First-principles data

As measured, KHF2 (I4/mcm) has a formation enthalpy of -927.7 kJ/mol (298.15 K). PET-MAD-S 1.6 (machine-learned potential) predicts that α-KHF₂ in I4/mcm, #140 has a formation energy of -2.4 eV per atom.
DFT (PBEsol) predicts that Ta2VNbC2 in P3m1 has a formation energy of -0.6 eV per atom.